| crystal | space group | system | theory | remark | result |
|---|---|---|---|---|---|
| WC | P-6m2 | free-standing 0.43 nm thick (0001) film, 3 atomic layers, both faces W-terminated | r²SCAN | - | optimized spacing between layers 1 and 2, counted from the top surface 1.369 Å; optimized spacing between layers 2 and 3, counted from the top surface 1.369 Å |
| CuAl2 | I4/mcm | He trapped at a vacancy of Al, He next to 9 Al and 4 Cu | PBEsol on rescaled r²SCAN geometries | not checked against measurements | interstitial He–vacancy binding energy without zero-point correction (positive = attractive) 1.42 eV; energy released when the vacancy captures an interstitial He atom (positive if exothermic, with r²SCAN zero-point correction) 1.42 eV |
| amorphous InGaZnO4 generated with a cooling rate of 3 K/ps | - | In atom (neighbours O at 2.11, 2.14, 2.14, 2.20 and 2.22 Å; nearest metal Zn at 2.99 Å; 5.42 Å from the defect) at an O vacancy (charge +1; the missing O was bonded to 1 In, 1 Ga and 2 Zn; nearest metals Zn at 1.9 Å, Ga at 2.0 Å, In at 2.5 Å, Zn at 2.9 Å and Ga at 3.7 Å) | r²SCAN | a learned potential made the glass; this form is never the stable one in HSE06 | s-orbital spin population in the atom's PAW sphere 0.003 electrons; p contribution to the atom's net spin in its projector augmented-wave (PAW) sphere 0.001 electrons; net spin of d character in the atom's projector augmented-wave sphere 0.001 electrons |
| CCN on Ir(211) | - | - | optB88-vdW//rev-vdW-DF2 | the same calculation in rev-vdW-DF2 missed its lab check | energy of formation from CH4(g), NH3(g) and H2(g) 3.46 eV |
| cubic iron | Im-3m, No. 229 | C interstitial defect (C_i), ferromagnetic, under 1 bar each of CH4 and H2, if no compound forms | RPBE | this method missed its lab check on heats of solution; beyond the dilute limit, so only a formal value | log₁₀ solubility of C (C/host atomic ratio) at 800 °C -1.5 |
| aqueous [Ga(C7H6N2)(H2O)5]³⁺ | - | octahedral, singlet, ligand bound by 1 ring N, protonated at ring N; ligand, in any protonation state: benzimidazole | ωB97M-V/SMD//B3LYP-D4 with no outer waters | - | Wiberg index of the bond between gallium and the ligand's endocyclic nitrogen 0.51; minimum Ga–water Wiberg bond order 0.38; WBI_max(Ga–OH₂) 0.40 |
| clean (0001) surface of ruthenium | - | reaction HfCp(NMe2)3 → Hf(C5H5)(NMe2)2* + NMe2* (HfCp(NMe2)3 = (cyclopentadienyl)tris(dimethylamido)hafnium) at a full inhibitor layer of benzaldehyde (bound by benzaldehyde → C7H5O* + ½ H2; 2.5 per nm²), less one molecule per cell,, 1.57 nm² cell | r²SCAN+rVV10 | - | transition-state Hf–N distance (reacting atoms) 3.14 Å; transition-state N–Ru distance (reacting atoms) 2.16 Å |
| diamond cubic Si | Fd-3m | Sb on Si's site next to interstitial H, net spin 0 μB at charge +2 and 1 μB at charge +1 | DD-r²SCAN | one charge is never the lowest (negative U); the pair isn't bound at some charges; such values missed their lab check | Franck–Condon energy EFC in final charge state +2, from the ground-state geometry of initial charge state +1 0.06 eV; Huang–Rhys factor S for relaxation in charge state +2 from the geometry of charge state +1 2.3; energy of the effective phonon mode at charge +2, 1D configuration coordinate for the +2/+1 transition 27 meV; Franck–Condon energy EFC in final charge state +1, from the ground-state geometry of initial charge state +2 0.06 eV; Huang–Rhys factor S for relaxation in charge state +1 from the geometry of charge state +2 2.2; energy of the effective phonon mode at charge +1, 1D configuration coordinate for the +2/+1 transition 29 meV |
| gas-phase EI fragmentation OsF6 + e⁻ → [OsF5]⁺ + F + 2e⁻ | - | - | ωB97M-V//ωB97X-D3(BJ) | not checked against measurements | reaction threshold energy from thermochemistry at 0 K 14.56 eV |
| pristine molybdenum (110) substrate | - | C atom (bonded to H, N and C, and to Mo of the surface; one of 2 alike) of intact adsorbed imidazole, coverage 0.89 per nm² | PBEsol ΔSCF on r²SCAN+rVV10 geometries | not checked against measurements | core-level C 1s binding-energy shift (relative to C bonded to H, C and N in gaseous imidazole, 1.37 and 1.37 Å from its heavy neighbours, after adding the adsorbate-free surface's work function) -1.37 eV |
| ReO2F + F channel of gas-phase ReO2F2 dissociation | - | - | r²SCAN-D4//ωB97X-D3(BJ) | not checked against measurements | BDE at 0 K 4.53 eV |
| Pt occupying a single Ru vacancy in CsCl-type RuSi, 2.2 Å below the mixed Ru–Si termination of the (110) surface | - | - | rev-vdW-DF2 | this method missed its lab check on pure metals | substitution energy of Pt for Ru relative to bulk Pt and bulk Ru 0.29 eV; E_segr from a like site at 4.2 Å depth to this site (negative if exothermic) -0.35 eV |
| non-crystalline Ga-Zn oxide of metal composition Ga:Zn = 1:1 | - | Ga atom (bonded to 4 O and 1 H; to 4 O without the defect; 2.03 Å from the defect) at an O vacancy holding one H (charge +1; as H on metal; the missing O was bonded to 2 Ga and 1 Zn; nearest metals Zn at 1.9 Å, Ga at 2.1 Å, Ga at 2.2 Å, Ga at 3.2 Å and Zn at 3.2 Å) | r²SCAN | such values missed their lab check; a learned potential made the glass | ⁷¹Ga quadrupole coupling constant (C_Q) 21.4 MHz; asymmetry parameter η of the electric field gradient tensor 0.73 |
| a 3-atom Ti cluster on monolayer 1T-HfS2 | - | lowest form found, unreacted with the surface | r²SCAN+rVV10 | this method missed its lab check | per-atom dissociation energy of the supported cluster into isolated adatoms -0.09 eV; E_(N−1) + E1 − EN (adsorbed clusters and isolated adatom) 0.03 eV; E_form per atom (vs. bulk metal) 0.82 eV; E_bind per atom, free-atom reference (positive = stable) 4.06 eV |
| initially bare GaN(10-10), after replacing 1.0 N per nm² by 3 Cl each | - | reaction N(surface) + 3 HCl(g) → 3 Cl(surface) + NH3(g), 0.99 nm² cell | HSE06//r²SCAN+rVV10 | not checked against measurements | avg. reaction energy, zero to current coverage -4.21 eV |
| gaseous W(NH2) | - | name: amidotungsten | ωB97X-D3(BJ) | a ground state's spin is unsure | harmonic wave number ν̃ of vibration 1 of 6 in order of increasing energy 558 cm-1; harmonic wave number ν̃ of vibration 2 of 6 in order of increasing energy 613 cm-1; harmonic wave number ν̃ of vibration 3 of 6 in order of increasing energy 748 cm-1; harmonic wave number ν̃ of vibration 4 of 6 in order of increasing energy 1550 cm-1; harmonic wave number ν̃ of vibration 5 of 6 in order of increasing energy 3525 cm-1; harmonic wave number ν̃ of vibration 6 of 6 in order of increasing energy 3623 cm-1 |